First-principles data

| compound | space group | case | method | remark | result |
|---|---|---|---|---|---|
| Ba8InSn2 | C2/m, monoclinic | - | DFT (r2SCAN) | - | electric field gradient V_zz at In 3.39 ×10²¹ V/m²; indium electric field gradient (EFG) asymmetry parameter 0.42; abs(C_Q) for In 63.2 MHz; highest In NQR frequency 10.4 MHz; electric field gradient V_zz at Sn -3.96 ×10²¹ V/m²; tin electric field gradient (EFG) asymmetry parameter 0.60 |
| W2CrRh9 | P4/mmm, tetragonal | - | r2SCAN+SOC | - | magnetocrystalline anisotropy energy per unit volume 1.27 MJ/m³; E_MCA 1.3 meV per magnetic atom |
| IrBi3 | Im-3 | - | r2SCAN+rVV10 | - | electric field gradient V_zz at Ir -0.46 ×10²¹ V/m²; iridium electric field gradient (EFG) asymmetry parameter 0.00; abs(C_Q) for Ir 9.14 MHz; highest Ir NQR frequency 4.57 MHz |
| BiRhSbO6 | P-31c, trigonal | - | hybrid DFT (HSE06) | - | calculated band-gap energy 0.97 eV |
| La12Co6Pd | Im-3, cubic | - | DFT (r2SCAN) | - | mean spins by Hirshfeld partitioning (Co) 0.83 μB |
| Ti2Fe3Si4 | Cmce, orthorhombic | - | r2SCAN+SOC | - | magnetocrystalline anisotropy energy per unit volume 0.63 MJ/m³; E_MCA 0.22 meV per magnetic atom; magnetocrystalline anisotropy field μ₀H_A 4.0 T; magnetic hardness parameter √(K/(μ₀M_s²)) 2.22; theoretical limit of the magnetic energy product (BH)_max 32 kJ/m³ |
| CaAg2O4 | I4_1/a, tetragonal | Ag self-interstitial (Ag_i), equilibrated with the crystal's decomposition phases | r2SCAN with HSE06 band edges | further charges may be stable | formation energy at the VBM for charge state +3 -0.45 eV; formation energy at the VBM for charge state +2 0.11 eV |
| NbP(001) (I4_1md) on InSe(0001) (R3m) | - | - | r2SCAN+rVV10 | this method failed a lab check: work of separation | interface separation energy 0.34 J/m² |
| YWFe6Co5 | Imm2 | - | r2SCAN+SOC | - | Y orbital moment for magnetization along the a axis -0.016 Bohr magnetons; W orbital moment for magnetization along the a axis 0.089 Bohr magnetons; μ_orb of Y (spins ∥ b) -0.009 Bohr magnetons; μ_orb of W (spins ∥ b) 0.067 Bohr magnetons |
| BaAu2In | Pnma | - | DFT (r2SCAN) | - | abs(C_Q) for Au 376 MHz; highest Au NQR frequency 215 MHz |
| SrPdPt2Ga2 | P-3m1, trigonal | - | DFT (r2SCAN) | - | abs(C_Q) for Pd 5.60 MHz; highest Pd NQR frequency 1.68 MHz; electric field gradient V_zz at Pt 14.7 ×10²¹ V/m²; platinum electric field gradient (EFG) asymmetry parameter 0.00 |
| NbFePt6 | P4/mmm, tetragonal | - | r2SCAN+SOC | - | orbital moment per Nb atom (M ∥ c) 0.008 Bohr magnetons; orbital moment per Fe atom (M ∥ c) 0.045 Bohr magnetons; Fe orbital moment for magnetization along the a axis 0.048 Bohr magnetons |